1. MgBeGe2P4 [C2, #5]: HSE photon energy at which the absorption coefficient reaches 10 μm⁻¹ 2.996 eV, 589 nm reflectivity 27.15 %, index of refraction n for 589 nm light 3.176, imaginary refractive index (589 nm) 0.005, index of refraction n for 193 nm light 2.179, imaginary refractive index (193 nm) 2.663
2. V4GaC3 [P6_3/mmc, #194]: optB88-vdW DOS near E_F (about ±0.4 eV) 0.439 states/eV per atom
3. Sr2Pd5Au5 [Pmmm, #47], calcium atom occupying a strontium lattice site (Ca_Sr) (next to 6 Au and 12 Pd), 1 in 4: r2SCAN+SOC (remark: doubtful: it includes the strain energy of another functional's geometry) ΔE_sub 0.24 eV
4. RhTeBr [P3m1, #156]: PET-OMat-S+D3(BJ) (machine-learned potential) (remark: without LO-TO splitting) highest-frequency Γ mode without LO–TO splitting 235 cm^-1
5. Fr5HF4 [I4/m], (001) surface, 9.2 Å film: r²SCAN surface formation energy 0.13 J/m²
6. Ti2WAl [P4/mmm, #123], (1 1 0)-oriented surface, 11.4 Å film: r2SCAN+rVV10 calculated E_g 0.00 eV
7. Ba3Sr2In4 [P-3m1, #164], potassium atom occupying a strontium lattice site (K_Sr), 1 in 8: r²SCAN lattice parameter a 5.977 Å, cell length c 11.19 Å, mean distance between the dopant and its 14 nearest neighbours 3.975 Å, volume change per atom 1.142 %
8. BaCuBi [P-6m2, #187], cadmium atom occupying a copper lattice site (Cd_Cu), 1 in 8: HSE DOS near E_F (about ±0.4 eV) 0.300 states/eV per atom
9. BaCu2Ga5 [Immm, #71], (0 1 0)-oriented surface, 7.1 Å film: HSE DOS near E_F (about ±0.2 eV) 0.270 states/eV per atom
10. TiTa2Nb2 [C2/m, #12]: r2SCAN+SOC DOS near E_F (about ±0.2 eV) 1.429 states/eV per atom
11. La6CoRhC8 [P-1, #2]: MACE-MPA-0 (machine-learned potential) Hill shear modulus 23.49 GPa, Hill-averaged Young's modulus 64.79 GPa, highest Gamma-point phonon wavenumber of the calculated cell 1406 cm^-1, ΔE_mix vs. C2/m La3CoC4 and C2/m La3RhC4 1.094 meV per atom, Poisson's ratio (Hill) 0.379, polycrystalline P-wave velocity 4.309 km s⁻¹
12. ZrTeSe4 [C2/m, #12]: rVV10 bulk modulus B 33 GPa
13. YNiSn [P31m, #157], arsenic atom occupying a tin lattice site (As_Sn), 1 in 9: GGA-PBEsol ΔE_sub -0.20 eV
14. MgNi5 [Cmmm, #65], (1 0 0)-oriented surface, 10.7 Å film: r²SCAN calculated E_g 0.00 eV
15. MnHfSb2 [P-3m1, #164], (10-10)-oriented surface, 3.4 Å film: HSE12 (remark: doubtful) work function φ 4.54 eV
16. TaS2 [R-3m], In substituting for Ta, 1 in 8: rVV10 ΔE_sub 2.56 eV
17. MgPdAuZn [F-43m, #216], (1 1 0)-oriented surface, 6.6 Å film: HSE (remark: doubtful: it includes the strain energy of another functional's geometry) surface formation energy 1.00 J/m²
18. LaNiGe3 [I4mm, #107], (1 0 0)-oriented surface, 8.7 Å film: HISS (remark: doubtful: it includes the strain energy of another functional's geometry) surface formation energy 0.88 J/m²
19. Ni2SeS3 [P-3m1, #164], two-dimensional (2D) nanosheet, 1 layer: HSE06+D3(BJ) (remark: doubtful: it includes the strain energy of another functional's geometry) ΔH_f -0.23 eV per atom
20. Co3PdNi2 [P3m1], (11-20) surface, 3.8 Å film: r²SCAN work function φ 4.37 eV
21. W3MoS7Se [Pm, #6]: optB88-vdW calculated max. energy gap near E_F 0.902 eV, calculated E_LUMO − E_HOMO 0.902 eV
22. MoRh2 [Pnma, #62], (0 0 1)-oriented surface, 16.4 Å film: r2SCAN+SOC (remark: doubtful: it includes the strain energy of another functional's geometry) surface formation energy 2.96 J/m²
23. PbBi2S4 [R-3m, #166]: vdW-DF-cx calculated E_g 0.79 eV
24. TaTi3V6W2 [R3m, #160]: HSE DOS near E_F (about ±0.4 eV) 1.199 states/eV per atom, ΔE_mix vs. R-3m Ta2V3W and R-3m Ti2V3W 5.899 meV per atom